w-aluminum nitride, Al-site vacancy complexed with a Hf-for-Al substitution, in its lowest form at each charge
functional: DD-r2SCAN
remark: not checked against measurements
min eig(P$_{ij}$), elastic dipole tensor, q = -1, E$_F$ − E$_{VBM}$ = 0 (positive for expansion): -4.5 eV
intermediate principal value of the force dipole tensor (elastic dipole, positive for dilation of the crystal) in the -1 charge state, E$_F$ at the valence band top: 23.2 eV
P$_1$ in the -1 charge state for E$_F$ = E$_v$ (elastic dipole principal values ordered P$_1$ ≥ P$_2$ ≥ P$_3$, positive for dilatation of the crystal): 24.8 eV

3C-silicon carbide (space group F$\bar{4}$3m), Ar interstitial, in the lowest form on its migration path
functional: hybrid DFT (HSE06)
remark: not checked against measurements
minimum principal component of the elastic dipole tensor for q = 0 (positive = expansive): 11.6 eV
intermediate eigenvalue of the elastic dipole tensor in charge state 0 (positive for lattice expansion): 13.4 eV
P$_1$ in the 0 charge state (elastic dipole principal values ordered P$_1$ ≥ P$_2$ ≥ P$_3$, positive for dilatation of the crystal): 57.2 eV

HfO2 (space group Pca21), Ti on Hf's site next to a vacancy of O, in its lowest form at each charge
functional: DD-r2SCAN
remark: not checked against measurements
min eig(P$_{ij}$), elastic dipole tensor, q = +2, E$_F$ − E$_{VBM}$ = 0 (positive for expansion): -14.7 eV
intermediate principal value of the force dipole tensor (elastic dipole, positive for dilation of the crystal) in the +2 charge state, E$_F$ at the valence band top: -6.2 eV
P$_1$ in the +2 charge state for E$_F$ = E$_v$ (elastic dipole principal values ordered P$_1$ ≥ P$_2$ ≥ P$_3$, positive for dilatation of the crystal): 0.6 eV

sapphire (alumina), O-site vacancy complexed with a Cl-for-O substitution, in its lowest form at each charge
functional: DD-r2SCAN
remark: the pair may not be bound; the supercell may bias an open shell's anisotropy; not checked against measurements
min eig(P$_{ij}$), elastic dipole tensor, q = +2, E$_F$ − E$_{VBM}$ = 0 (positive for expansion): 11.1 eV
intermediate principal value of the force dipole tensor (elastic dipole, positive for dilation of the crystal) in the +2 charge state, E$_F$ at the valence band top: 21.2 eV
P$_1$ in the +2 charge state for E$_F$ = E$_v$ (elastic dipole principal values ordered P$_1$ ≥ P$_2$ ≥ P$_3$, positive for dilatation of the crystal): 34.9 eV

ordered Hf$_{0.5}$Zr$_{0.5}$O$_2$ (space group Pc), Mg-for-Hf substitution, an ordered alloy, in its lowest form at each charge
functional: DFT (r2SCAN)
remark: not checked against measurements
min eig(P$_{ij}$), elastic dipole tensor, q = -2, E$_F$ − E$_{VBM}$ = 0 (positive for expansion): -1.1 eV
intermediate principal value of the force dipole tensor (elastic dipole, positive for dilation of the crystal) in the -2 charge state, E$_F$ at the valence band top: 4.9 eV
P$_1$ in the -2 charge state for E$_F$ = E$_v$ (elastic dipole principal values ordered P$_1$ ≥ P$_2$ ≥ P$_3$, positive for dilatation of the crystal): 6.2 eV

carbon (space group Fd$\bar{3}$m), O on a lattice site complexed with As on a lattice site, in its lowest form at each charge
functional: hybrid DFT (HSE06)
min eig(P$_{ij}$), elastic dipole tensor, q = +1, E$_F$ − E$_{VBM}$ = 0 (positive for expansion): 8.3 eV
intermediate principal value of the force dipole tensor (elastic dipole, positive for dilation of the crystal) in the +1 charge state, E$_F$ at the valence band top: 33.8 eV
P$_1$ in the +1 charge state for E$_F$ = E$_v$ (elastic dipole principal values ordered P$_1$ ≥ P$_2$ ≥ P$_3$, positive for dilatation of the crystal): 65.3 eV

β-gallium oxide (space group C2/m), Al interstitial, in the lowest form on its migration path
functional: DFT (PBEsol)
remark: a rival form or path lies close; not checked against measurements
min eig(P$_{ij}$), elastic dipole tensor, q = +3, E$_F$ − E$_{VBM}$ = 0 (positive for expansion): 5.0 eV
intermediate principal value of the force dipole tensor (elastic dipole, positive for dilation of the crystal) in the +3 charge state, E$_F$ at the valence band top: 12.9 eV
P$_1$ in the +3 charge state for E$_F$ = E$_v$ (elastic dipole principal values ordered P$_1$ ≥ P$_2$ ≥ P$_3$, positive for dilatation of the crystal): 19.6 eV

boron nitride (space group F$\bar{4}$3m), N-site vacancy complexed with a C-for-B substitution, in its lowest form at each charge
functional: DD-r2SCAN
remark: not checked against measurements
min eig(P$_{ij}$), elastic dipole tensor, q = +1, E$_F$ − E$_{VBM}$ = 0 (positive for expansion): -10.3 eV
intermediate principal value of the force dipole tensor (elastic dipole, positive for dilation of the crystal) in the +1 charge state, E$_F$ at the valence band top: -10.3 eV
P$_1$ in the +1 charge state for E$_F$ = E$_v$ (elastic dipole principal values ordered P$_1$ ≥ P$_2$ ≥ P$_3$, positive for dilatation of the crystal): 8.0 eV

monoclinic ZrO2 (space group P21/c), S on O's site, in its lowest form at each charge
functional: DD-r2SCAN
remark: not checked against measurements
min eig(P$_{ij}$), elastic dipole tensor, q = +2, E$_F$ − E$_{VBM}$ = 0 (positive for expansion): 3.9 eV
intermediate principal value of the force dipole tensor (elastic dipole, positive for dilation of the crystal) in the +2 charge state, E$_F$ at the valence band top: 10.1 eV
P$_1$ in the +2 charge state for E$_F$ = E$_v$ (elastic dipole principal values ordered P$_1$ ≥ P$_2$ ≥ P$_3$, positive for dilatation of the crystal): 18.2 eV

IGZO (space group P2/m), Au-for-Ga substitution, with its cations ordered, in its lowest form at each charge
functional: hybrid DFT (HSE06)
remark: the supercell may bias an open shell's anisotropy; not checked against measurements
min eig(P$_{ij}$), elastic dipole tensor, q = +1, E$_F$ − E$_{VBM}$ = 0 (positive for expansion): 6.0 eV
intermediate principal value of the force dipole tensor (elastic dipole, positive for dilation of the crystal) in the +1 charge state, E$_F$ at the valence band top: 11.0 eV
P$_1$ in the +1 charge state for E$_F$ = E$_v$ (elastic dipole principal values ordered P$_1$ ≥ P$_2$ ≥ P$_3$, positive for dilatation of the crystal): 13.3 eV

wurtzite zinc oxide (space group P6$_3$mc), Zn-site vacancy, in its lowest form at each charge
functional: DFT (r2SCAN)
remark: not checked against measurements
min eig(P$_{ij}$), elastic dipole tensor, q = -2, E$_F$ − E$_{VBM}$ = 0 (positive for expansion): -0.4 eV
intermediate principal value of the force dipole tensor (elastic dipole, positive for dilation of the crystal) in the -2 charge state, E$_F$ at the valence band top: 0.1 eV
P$_1$ in the -2 charge state for E$_F$ = E$_v$ (elastic dipole principal values ordered P$_1$ ≥ P$_2$ ≥ P$_3$, positive for dilatation of the crystal): 0.1 eV

bixbyite indium oxide, Hg-for-In substitution, in its lowest form at each charge
functional: DD-r2SCAN
remark: not checked against measurements
min eig(P$_{ij}$), elastic dipole tensor, q = -1, E$_F$ − E$_{VBM}$ = 0 (positive for expansion): 6.6 eV
intermediate principal value of the force dipole tensor (elastic dipole, positive for dilation of the crystal) in the -1 charge state, E$_F$ at the valence band top: 8.4 eV
P$_1$ in the -1 charge state for E$_F$ = E$_v$ (elastic dipole principal values ordered P$_1$ ≥ P$_2$ ≥ P$_3$, positive for dilatation of the crystal): 8.5 eV